First-principles data

AlSiCN(112̄0) slab in #156, 6.2 Å thick by HSEsol (remark: doubtful: it includes the strain energy of another functional's geometry) => surface energy γ 2.7 J m-2
Ca₄IrPt(001) slab in #15, 5.2 Å thick by GGA-PBEsol => surface energy γ 0.5 J m-2
Pd₂NiTe₆(101̄0) slab in #162, 17.9 Å thick by r²SCAN => surface energy γ 0.6 J m-2
CaNiAgGe(100) slab in #129, 9.8 Å thick by GGA-PBEsol => surface energy γ 0.8 J m-2
Mg₄La₂PtCu(010) slab in #38, 4.3 Å thick by r2SCAN+SOC => surface energy γ 0.9 J m-2
CaZrIr₂(110) slab in #123, 9.1 Å thick by HSE (remark: doubtful: it includes the strain energy of another functional's geometry) => surface energy γ 1.7 J m-2
Pt₄Ni₃Ga(100) slab in #139, 5.8 Å thick by GGA-PBEsol => surface energy γ 2.3 J m-2
Ba2GeO2S2 in P21/m, (010) surface, 9.2 Å film by GGA-PBEsol => surface energy γ 0.5 J m-2
Na₃GaI₄(100) slab in #139, 12.8 Å thick by MACE-MPA-0 (machine-learned potential) => surface energy γ 0.1 J m-2
Ti₂Ni₂GeSi(010) slab in #26, 14.0 Å thick by HSE (remark: doubtful: it includes the strain energy of another functional's geometry) => surface energy γ 2.6 J m-2
V₅Cr(100) slab in #65, 6.2 Å thick by r²SCAN => surface energy γ 2.9 J m-2
RhAu₂Zn₃(110) slab in #123, 8.6 Å thick by r²SCAN => surface energy γ 1.2 J m-2
TiTa₂Mo(010) slab in #71, 9.2 Å thick by HSE (remark: doubtful: it includes the strain energy of another functional's geometry) => surface energy γ 2.4 J m-2
Ba₄Bi₂S(001) slab in #12, 8.4 Å thick by GGA-PBEsol => surface energy γ 0.4 J m-2
FeIr₂Rh(100) slab in #119, 3.8 Å thick by BEEF-vdW (remark: doubtful: it includes the strain energy of another functional's geometry) => surface energy γ 2.5 J m-2
CrAl(110) slab in #74, 8.6 Å thick by MACE-MPA-0 (machine-learned potential) => surface energy γ 2.0 J m-2
LaNiAu2 in Cmcm, (001) surface, 15.0 Å film by GGA-PBEsol => surface energy γ 1.4 J m-2
SrMg2As2 in P-3m1, (10-11) surface, 10.1 Å film by BEEF-vdW => surface energy γ 0.5 J m-2
FeW3 in Fm-3m, (110) surface, 4.4 Å film by rVV10 (remark: doubtful: it includes the strain energy of another functional's geometry) => surface energy γ 3.0 J m-2
NbW₂(0001) slab in #164, 11.0 Å thick by MS-B86bl (remark: doubtful: it includes the strain energy of another functional's geometry) => surface energy γ 3.2 J m-2
SrSnS₂(100) slab in #31, 10.4 Å thick by GGA-PBEsol => surface energy γ 0.7 J m-2
Cu₂SiS₃(010) slab in #43, 5.5 Å thick by r2SCAN+D3(BJ)-ATM (remark: doubtful: it includes the strain energy of another functional's geometry) => surface energy γ 0.6 J m-2
Fe₅Co₂(0001) slab in #166, 11.3 Å thick by MACE-MPA-0 (machine-learned potential) => surface energy γ 3.0 J m-2
Zr2TiAu in P4/mmm, (110) surface, 4.4 Å film by HSE (remark: doubtful: it includes the strain energy of another functional's geometry) => surface energy γ 1.6 J m-2
LaY4Ag in P4/mmm, (101) surface, 10.4 Å film by HISS+SOC (remark: doubtful: it includes the strain energy of another functional's geometry) => surface energy γ 1.0 J m-2
Rh₂Co₄Pt(112̄0) slab in #160, 6.5 Å thick by PET-OMat-S (machine-learned potential) => surface energy γ 2.3 J m-2
MgRuAs(101̄0) slab in #189, 17.3 Å thick by GGA-PBEsol => surface energy γ 1.5 J m-2
RbAuC₂(110) slab in #123, 15.8 Å thick by mBEEF (remark: doubtful: it includes the strain energy of another functional's geometry) => surface energy γ 0.2 J m-2
VO₂(100) slab in #87, 15.0 Å thick by HSE03 (remark: doubtful: it includes the strain energy of another functional's geometry) => surface energy γ 0.5 J m-2
Ni₆SnTeSe(100) slab in #107, 5.6 Å thick by r²SCAN (remark: doubtful: the cells may differ in a second way, such as a distortion that only some of them made, so their differences needn't come from the stated change) => surface energy γ 1.0 J m-2
Pb₃O₄(100) slab in #55, 10.2 Å thick by SevenNet-l3i5 (machine-learned potential) => surface energy γ 0.2 J m-2
BaMg₂AuAg(100) slab in #107, 4.5 Å thick by LDA (remark: doubtful: it includes the strain energy of another functional's geometry) => surface energy γ 1.0 J m-2